Calculated properties

| Compound | Symmetry | System | Functional | Remark | Result |
|---|---|---|---|---|---|
| monoclinic CsNaHgS2 | No. 12 | - | HISS | - | calculated largest energy gap near the Fermi level 3.894 eV; calculated energy gap between occupied and unoccupied states 3.894 eV |
| orthorhombic Ti2NbIn(001) surface | No. 63 | 9.4 Å thick | r2SCAN | - | mean nearest-neighbour distance 2.749 angstrom; separation of the film's two opposite outermost atomic planes 7.468 angstrom; smallest interatomic separation 2.687 angstrom |
| Ca3Ag3As2Sb | P-62m | (10-10) surface, 18.7 Å film | HSE06 | doubtful: it includes the strain energy of another functional's geometry | γ_surf 0.89 J/m^2 |
| tetragonal HfPt8(100) surface | No. 139 | 12.6 Å thick | PBEsol | - | electronic DOS in a window of about ±0.2 eV centered on the Fermi energy 1.120 states/eV per atom |
| orthorhombic ZrSnTe4(110) surface | No. 74 | 11.2 Å thick | HSE06 | - | calculated Eg (direct) 0.520 eV |
| monoclinic SrY2Ni4Ga2(010) surface | No. 12 | 4.1 Å thick | MACE-MPA-0 (machine-learned potential) | - | γ_surf 1.13 J/m^2 |
| Mg3BN3 | P63/mmc | Zn substituting for Mg (4-fold site), 16.7% Zn | RS-DDH | - | calculated largest energy gap near the Fermi level 3.120 eV; calculated energy gap between occupied and unoccupied states 3.120 eV |
| cubic Nb15In | No. 221 | neutral indium on the niobium site (site 3 of 4), Nb-rich limit, 32-atom supercell | SevenNet-0 (machine-learned potential) | - | formation energy E_f 0.10 eV |
| tetragonal Rh4PtGa5(110) surface | No. 123 | 6.2 Å thick | GAM | - | workfunction 4.51 eV |
| cubic Ti3Te | No. 221 | - | r2SCAN | - | a 4.128 angstrom; ρ_calc 6.403 g/cm³; mean nearest-neighbour distance 2.919 angstrom; smallest interatomic separation 2.919 angstrom |
| tetragonal Ca2PtAuN | No. 123 | carbon substitutional on nitrogen, 1-in-8 replacement | r2SCAN+SOC | doubtful: it includes the strain energy of another functional's geometry | energy of substitution 0.73 eV |
| trigonal BaCa2ScTi2O9 | No. 164 | - | r2SCAN | - | ρ_calc 4.450 g/cm³; mean nearest-neighbour distance 2.090 angstrom; a 5.633 angstrom; lattice parameter c 6.820 angstrom; average distance from Ba to its 12 nearest neighbors 2.835 angstrom; average distance from Ca to its 12 nearest neighbors 2.796 angstrom |
| tetragonal TiMo2Ga2 | No. 127 | - | HSE06 | - | electronic DOS in a window of about ±0.2 eV centered on the Fermi energy 0.206 states/eV per atom |
| monoclinic Rb2MgZn2Se4 | No. 12 | copper substitutional on magnesium, 1-in-4 replacement | HSE06 | - | energy of substitution 2.71 eV |
| orthorhombic ZrNb2C2(100) surface | No. 71 | 4.8 Å thick | HSE06 | - | workfunction 3.44 eV |
| tetragonal LaYCu4O8 | No. 82 | - | r2SCAN | - | cell volume per atom 11.4 Å³/atom |
| tetragonal MgLa2Zn(110) surface | No. 123 | 5.3 Å thick | r2SCAN | - | mean nearest-neighbour distance 3.176 angstrom; separation of the film's two opposite outermost atomic planes 2.917 angstrom; smallest interatomic separation 3.149 angstrom |
| rhombohedral Hf2ZrTiN4 | No. 166 | - | PET-MAD-S 1.6 (machine-learned potential) | - | formation energy from the elements -1.94 eV per atom |
| cubic IrSn2 | No. 225 | indium substitutional on iridium, 1-in-8 replacement | r2SCAN | - | electronic DOS in a window of about ±0.4 eV centered on the Fermi energy 0.324 states/eV per atom |
| BaYB12 | Fm-3m | neutral Y vacancy, 56-atom cell, from the pure elements | PET-OMAD-S (machine-learned potential) | - | formation energy E_f 3.92 eV |
| Pb2SeTe | P4/nmm | neutral Te vacancy, 32-atom cell | WC | - | M_tot per cell 0.001 μ_B; largest local spin magnetic moment μ_spin 0.000 μ_B |
| tetragonal Ta4AlSi(100) surface | No. 97 | 6.2 Å thick | LDA | - | workfunction 3.86 eV |
| monoclinic NbTi2Te2Se4 | No. 12 | - | HSE06 | - | electronic DOS in a window of about ±0.4 eV centered on the Fermi energy 0.379 states/eV per atom |
| TaIrSi | Pnma | W substituting for Ta, 1 in 8 | PBEsol | - | energy of substitution 1.35 eV |